Computed values

We ran Boltzmann equation in r²SCAN+rVV10, with Bi's mass set to 103 on BiRhS (P213) (temperature: 300, mass of: Bi, mass: 103.0) and found that its mean lattice thermal conductivity at 300 K by the Boltzmann equation in r2SCAN, with one element's mass changed is 17.09 W/(m K), its lattice thermal conductivity in its best direction at 300 K by the Boltzmann equation in r2SCAN, with one element's mass changed is 17.09 W/(m K), its lattice thermal conductivity in its worst direction at 300 K by the Boltzmann equation in r2SCAN, with one element's mass changed is 17.09 W/(m K), its ratio of the best direction's lattice thermal conductivity to the worst's at 300 K by the Boltzmann equation in r2SCAN, with one element's mass changed is 1.00, its mean lattice thermal conductivity with one isotope of each element at 300 K by the Boltzmann equation in r2SCAN, with one element's mass changed is 17.12 W/(m K) and its mean width of the phonons, as a share of their frequency, at 300 K by the Boltzmann equation in r2SCAN, with one element's mass changed is 0.37 %.
When ZnYGe (P6₃/mmc) is calculated with rev-vdW-DF2, the net moment is 0.00 μB per atom.
When Fe6BP (C2) is calculated with GGA-PBEsol, the mean spin polarisation of a current that phonons alone scatter is 79 %, the largest spin polarisation along any direction of a current that phonons alone scatter is 82 %, the size of the mean spin polarisation of a current that phonons alone scatter is 79 % and the phonon-limited resistivity at 300 K along the best direction is 65.17 μΩ cm.
We ran r²SCAN on a Bi₅HgNa₆(111) slab (Cmmm) (remark: perhaps lowered by a distortion) and found that its surface energy is 0.32 J/m².
When BiIrZr (F-43m) is calculated with r²SCAN, the energy of formation is -0.79 eV per atom.
We ran r²SCAN+rVV10 on a Ga₂TeS₂(211) slab (I4₁md) (remark: may be polar) and found that its surface energy is 0.71 J/m².
When ordered Mg₀.₇₅Zn₀.₂₅S (P-43m) is calculated with r²SCAN, the lattice thermal conductivity in its best direction at 300 K by the Boltzmann equation in r2SCAN is 17.73 W/(m K) and the rise in the lattice thermal conductivity in r2SCAN at 300 K with one isotope of each element is 5.28 %.
We ran r²SCAN on NiPrSb (P6₃/mmc) and found that its density is 7.70 g/cm³, its energy above competing phases is 51 meV/atom and its states at Fermi level is 0.44 per eV per atom.
We ran r²SCAN+rVV10 on AuKS₂ (P4/mbm) and found that its energy of formation is -0.69 eV per atom.
When a Ga₄Y₂Ba₆O₁₅(101) slab (P2/c) is calculated with r²SCAN, the ionization potential is 4.16 eV.
When FeMgP (P4/nmm) is calculated with Meep, on r²SCAN, the contrast of the mask's dense lines is 95.1 % and the mask's difference in best focus between two pitches is 6.5 nm.
When TaSr₃NaO₆ (R-3c) is calculated with r²SCAN+rVV10, the volume is 14.4 Å³ per atom.
We ran HSE on ordered Mg₀.₅Cd₀.₅GeAs₂ (I-4) and found that its calculated least direct gap is 1.11 eV.
We ran r²SCAN on Ga₃PdCa₂ (Cm) and found that its bulk modulus is 64 GPa.
We ran HSE06 with spin-orbit coupling on CdAg₂SiSeS₃ (Pc) and found that its calculated band gap is 2.38 eV.
We ran G₀W₀@r²SCAN, with spin-orbit coupling where it matters, averaged at 300 K, over all directions on SnHgAg₂Te₂S₂ (C2) and found that its mean electron mass by G0W0 is 0.08 mₑ.
When Nb11W5 (Pm-3m) is calculated with r²SCAN, the energy of formation is -0.02 eV per atom.
We ran r²SCAN on Al₂CaO₄ (Cmcm) and found that its shear modulus is 122 GPa and its Young's modulus is 304 GPa.
When InBa₃N (C2/m) is calculated with HSE, the calculated band gap is 0.00 eV.
When HgP2 (P-3m1) is calculated with r²SCAN, on the structure from r²SCAN+D4, of the electrons alone, at long wavelengths, the refractive index in r2SCAN is 4.245 and the birefringence in r2SCAN is 1.097.
When Ni2GeO4 (Fd-3m) is calculated with HSE, the free path beyond which half of the heat is carried at 300 K by the Boltzmann equation in HSE06 is 188.6 nm, the share of the heat-carrying phonons' scattering that is by four-phonon collisions at 300 K by the Boltzmann equation in HSE06 is 3.4 % and the rise in the lattice thermal conductivity in HSE06 at 300 K with one isotope of each element is 3.1 %.
We ran r²SCAN with the coupling to phonons on GaMg₃Sr (P2₁/m) and found that its Sommerfeld coefficient γ in r2SCAN, with any correction for spin-orbit coupling is 7.15 mJ/(mol K²).
We ran r²SCAN on Sc₄AsS₃ (I4/mmm) and found that its phonon-limited resistivity at 300 K along the best direction in r2SCAN, with any correction for spin-orbit coupling is 25.66 μΩ cm.
When the (331) surface of MnPt7 (Fm-3m) is calculated with r²SCAN, the surface energy is 1.99 J/m².
When Ni₃Cd₂O₈ (C2/m) is calculated with r²SCAN+U, the bulk modulus is 163 GPa.
When CdGe₂As₂ (R-3m) is calculated with phonons alone in r²SCAN, at 300 K, the mean free path of electrons at 300 K in r2SCAN, with any correction for spin-orbit coupling is 7.8 nm and the phonon-limited resistivity at 300 K is 22.60 μΩ cm.
Measurements on Al2ZnO4 (Fd-3m) find a density of 4.58 g/cm³ (spinel, specific gravity). We ran HSE on gahnite (Al₂ZnO₄) and found that its calculated least direct gap is 5.99 eV, its density is 4.62 g/cm³ and its energy above competing phases is -70 meV/atom.
When Al4SbAs3 (P-43m) is calculated with DD-r²SCANH with spin-orbit coupling, the excess of the least direct gap over the band gap by DD-r2SCANH is 0.00 eV.
In experiments on SrTe (Fm-3m), the bulk modulus is 40 GPa. When rock-salt SrTe is calculated with r²SCAN, the bulk modulus is 35 GPa.
We ran r²SCAN on an OsScHo(11-20) slab (P-62m) and found that its surface energy is 1.36 J/m².
We ran r²SCAN+rVV10 on In₂CuY (Cmcm) and found that its volume is 21.1 Å³ per atom.
We ran HSE on Ca4HfN4 (P-1) and found that its volume is 16.8 Å³ per atom.